DFT results

Calculations on the (0 1 0) face of monoclinic AgCdGaTe3 (Cm) (8.9 Å slab) with DFT-HSE06 yield an ionization potential of 5.64 eV.